At the HISS level, La6PdIn2 in P-62m shows a density of states within about 0.4 eV of the Fermi level of 1.109 states/eV per atom.

At the r2SCAN+SOC level, La-site Lu (LuLa) in tetragonal La2Au2Ga in P4/mbm, #127 (substituted fraction x = 1/12) shows a density of states within about 0.4 eV of the Fermi level of 0.643 states/eV per atom.

At the HSE06 level, the neutral P self-interstitial (P_i) in tetragonal MnPt5P in P4/mmm, #123 (supercell of 28 atoms) shows a density of states within about 0.4 eV of the Fermi level of 0.217 states/eV per atom, a spin polarisation near the Fermi level of -8.10 %, a net spin moment of the cell of 18.86 μB and a largest spin moment on one atom of 4.411 μB.

According to r2SCAN+D3(BJ)-ATM, Ca-site La (LaCa) in monoclinic BaSrCa2Pt in P2/m, #10 (substituted fraction x = 1/12) has a density of states within about 0.4 eV of the Fermi level of 0.786 states/eV per atom.

According to LDA, Ni-site Au (AuNi) (site 2 of 2) in hexagonal Pt2Ni3Cu5 in P-6m2, #187 (x_Au = 16.7%) has a density of states within about 0.4 eV of the Fermi level of 0.901 states/eV per atom and a largest spin moment on one atom of 0.013 μB.

At the HSE06 level, the neutral In self-interstitial (In_i) in hexagonal Y6RhIn2 in P-62m, #189 (supercell of 27 atoms) shows a density of states within about 0.4 eV of the Fermi level of 0.797 states/eV per atom.

At the r2SCAN level, Pd-site Pt (PtPd) (4-fold site) in orthorhombic Y2Pd3RhGe4 in C222, #21 (substituted fraction x = 1/9) shows a density of states within about 0.4 eV of the Fermi level of 0.460 states/eV per atom.

At the MS-B86bl level, neutral antisite Pt on the Ga sublattice (PtGa) in tetragonal NbPt6Ga in P4/mmm, #123 (supercell of 32 atoms) shows a density of states within about 0.4 eV of the Fermi level of 0.541 states/eV per atom.

At the HISS level, Rh-site Pt (PtRh) in orthorhombic La2RhZn3 in Pmm2, #25 (substituted fraction x = 1/4) shows a density of states within about 0.4 eV of the Fermi level of 0.596 states/eV per atom.

According to PBEsol, BaSrGa6AlIn in Imm2 (remark: doubtful) has a density of states within about 0.4 eV of the Fermi level of 0.303 states/eV per atom.

At the PBEsol level, a neutral H interstitial in YCoSb2 in P4/nmm (32-atom cell) shows a density of states within about 0.4 eV of the Fermi level of 0.562 states/eV per atom, a spin polarisation near the Fermi level of -4.49 %, a net spin moment of the cell of 6.155 μB and a largest spin moment on one atom of 0.842 μB.

According to HSE06, tetragonal NbW3Rh4Ni8 in I4/mmm, #139 has a density of states within about 0.4 eV of the Fermi level of 0.723 states/eV per atom and an energy of mixing from WRhNi2 and NbRhNi2 in the P4/mmm structure of 4.816 meV/atom.

At the r2SCAN level, Al-site Ge (Ge_Al) in tetragonal V2Ir3Al in P4/mmm, #123 (substituted fraction x = 1/4) shows a density of states within about 0.4 eV of the Fermi level of 0.720 states/eV per atom.

At the PBEsol+SOC level, a neutral Au vacancy (VAu) in tetragonal NbAu2 in I4/mmm, #139 (supercell of 27 atoms) shows a density of states within about 0.4 eV of the Fermi level of 0.707 states/eV per atom.

At the r2SCAN level, Sn-site Pb (PbSn) in tetragonal Zr4NiSn in P4/mcc, #124 (substituted fraction x = 1/4) shows a density of states within about 0.4 eV of the Fermi level of 1.105 states/eV per atom.

According to PBEsol, a neutral Co vacancy (VCo) in monoclinic FeCoP4 in P2/m, #10 (supercell of 24 atoms) has a density of states within about 0.4 eV of the Fermi level of 0.384 states/eV per atom, a net spin moment of the cell of 0.000 μB and a largest spin moment on one atom of 0.000 μB.

According to r2SCAN+D3(BJ), neutral N in an interstitial position (N_i) in rhombohedral TiTa2Nb3C3 in R3, #146 (supercell of 36 atoms) has a density of states within about 0.4 eV of the Fermi level of 0.392 states/eV per atom.

At the mBEEF level, a neutral Pd interstitial in YPd8Ga4 in C2/m (26-atom cell) shows a density of states within about 0.4 eV of the Fermi level of 0.363 states/eV per atom.

At the PBEsol level, a neutral Y vacancy (VY) (site 2 of 2) in tetragonal Y3TaPt12 in P4/mmm, #123 (supercell of 32 atoms) shows a density of states within about 0.4 eV of the Fermi level of 0.608 states/eV per atom.

At the PBEsol level, Co-site Au (Au_Co) in A15 V3Co (substituted fraction x = 1/8) shows a density of states within about 0.4 eV of the Fermi level of 1.148 states/eV per atom.

At the SOGGA level, Rh substituting for Ti in C54 TiSi2 in Fddd (12.5% Rh) shows a density of states within about 0.4 eV of the Fermi level of 0.390 states/eV per atom.

At the PBEsol level, vanadium-site Ti (Ti_V) in tetragonal VWSn in I4/mmm, #139 (substituted fraction x = 1/10) shows a density of states within about 0.4 eV of the Fermi level of 0.854 states/eV per atom.

According to LDA, neutral antisite Zr on the Ni sublattice (ZrNi) (site 2 of 4) in trigonal ZrNi8Zn3 in P3m1, #156 (supercell of 36 atoms) has a density of states within about 0.4 eV of the Fermi level of 0.871 states/eV per atom.

At the SOGGA level, monoclinic Mg7YZn5 in C2, #5 shows a density of states within about 0.4 eV of the Fermi level of 0.327 states/eV per atom.

According to PBEsol, Be substituting for Sn (site 1 of 2) in FeSn2 in Fmmm (1 in 24) has a density of states within about 0.4 eV of the Fermi level of 0.545 states/eV per atom, a net spin moment of the cell of 0.066 μB and a largest spin moment on one atom of 1.687 μB.

At the OFR2 level, Al-site Sn (SnAl) in tetragonal TaFeIrAl in I-4m2, #119 (substituted fraction x = 1/8) shows a density of states within about 0.4 eV of the Fermi level of 0.378 states/eV per atom, a net spin moment of the cell of 0.000 μB and a largest spin moment on one atom of 1.667 μB.

According to HSE06, Cr-site Ag (AgCr) in A15 trichromium silicide (substituted fraction x = 1/24) has a density of states within about 0.4 eV of the Fermi level of 0.512 states/eV per atom.

At the EV93 level, tetragonal YV4Fe8 in I4/mmm, #139 (remark: doubtful) shows a density of states within about 0.4 eV of the Fermi level of 1.018 states/eV per atom, a spin polarisation near the Fermi level of -2.12 % and a largest spin moment on one atom of 1.779 μB.

At the r2SCAN level, tetragonal CoPtNi2Al2 in P4mm, #99 shows a density of states within about 0.4 eV of the Fermi level of 0.651 states/eV per atom, a spin polarisation near the Fermi level of -26.64 % and a largest spin moment on one atom of 1.669 μB.

According to HSE06, a neutral Ni vacancy (site 2 of 3) in Y2Ni4ZnAs3 in P-4m2 (30-atom cell) has a density of states within about 0.4 eV of the Fermi level of 0.355 states/eV per atom.

At the PBEsol level, a substitutional Be dopant (BeCo) in hcp cobalt (substituted fraction x = 1/36) shows a density of states within about 0.4 eV of the Fermi level of 1.009 states/eV per atom, a spin polarisation near the Fermi level of -42.95 % and a largest spin moment on one atom of 1.641 μB.

At the SCAN level, a neutral Ti vacancy (VTi) (8-fold site) in hexagonal Ti5Rh3 in P6_3/mcm, #193 (supercell of 32 atoms) shows a density of states within about 0.4 eV of the Fermi level of 1.026 states/eV per atom.